formula; symmetry; system; measured; functional; remark; electron effective mass [m_e]
cubic yttrium zirconate; Fd-3m, cubic; -1.6% biaxial strain in the (001) plane; -; r2SCAN+rVV10; -; 0.74
HfZrGeSiO8; I-4; +1.6% biaxial strain in the (001) plane; -; DFT (LDA); -; 1.59
orthorhombic RbPbI2Br; Pmmm, orthorhombic; at 4 GPa; -; SCAN; -; 0.28
HfPtS4; P2/m; -3.6% biaxial strain in the (100) plane; -; rev-vdW-DF2; doubtful; 0.63
tetragonal lead hafnium titanium oxide Pb2HfTiO6; P4/mmm, tetragonal; -; -; DFT (PBE); doubtful; 0.84
MgZn5O6; P3m1; +1% biaxial strain in the (0001) plane; -; DFT (PBEsol); doubtful: the differences between the cells may be largely numerical noise or rounding; 0.17
orthorhombic SnGe3O8; Cmmm, orthorhombic; -4.5% uniaxial strain along [001]; -; WC; -; 0.22
monoclinic Cd5HgS3Se3; Cm, monoclinic; -; -; DFT (PBEsol); -; 0.06
hexagonal B2NP; P-6m2, hexagonal; -; -; DFT (LDA); -; 0.09
tetragonal hafnium tin telluride HfSnTe4; I-4, tetragonal; -; -; DFT (PBE); -; 0.60
barium monoferrite (BaFe2S4); -; +2.4% biaxial strain in the (001) plane; -; DFT (PBE); -; 4.93
monoclinic Bi4SeS5; P2_1/m, monoclinic; -; -; DFT (PBEsol); -; 0.42
orthorhombic hafnium silicate; Cmmm, orthorhombic; -; -; WC; -; 0.51
orthorhombic Al4PAs3; Pmm2, orthorhombic; -; -; PBEsol+D3(BJ); -; 0.29
bütschliite K2CaC2O6; -; -1.5% biaxial strain in the (0001) plane; -; DFT (LDA); -; 0.92
BC8 carbon; -; +2.4% biaxial strain in the (110) plane, other dimensions held; unstrained C (diamond, Fd-3m): electron mass = 0.386 m_e (single crystal, conductivity, time-resolved cyclotron resonance); DFT (r2SCAN); -; 0.40
LuNiP; F-43m; -; -; DFT (PBE); -; 0.64
monoclinic indium tantalum chloride InTaCl8; P2, monoclinic; -; -; DFT (PBEsol); doubtful; 2.16
rhombohedral indium gallium aluminum phosphide InGa3AlP5; R3m, rhombohedral; -; -; DFT (PBEsol); -; 0.16
monoclinic Sn3GeSi2N8; C2, monoclinic; -; -; DFT (PBE); -; 0.19
orthorhombic Si2CO6; C222, orthorhombic; at 5 GPa; -; DFT (PBEsol); -; 0.55
monoclinic tantalum vanadium oxide TaVO5; P2/m, monoclinic; -; -; PBEsol+U; doubtful: the gap is so narrow that the bands may be inverted; 0.79
tetragonal hafnium zirconium oxide HfZr3O8; I-42m, tetragonal; +0.5% uniaxial strain along [001]; -; DFT (PBE); -; 0.86
monoclinic lanthanum yttrium tantalum oxide LaY5Ta2O14; C2/m, monoclinic; -; -; DFT (PBEsol); -; 1.87